Simulation summary

Crystal & Space group & Functional & Average 700–1350 nm optical absorption per particle volume for a small spherical nanoparticle in water [μm² per μm³] & Average 400–700 nm optical absorption per particle volume for a small spherical nanoparticle in water [μm² per μm³] \\
\hline
LuMgPd2 & P63/mmc & DFT (r2SCAN) & 4.4 & 29.3 \\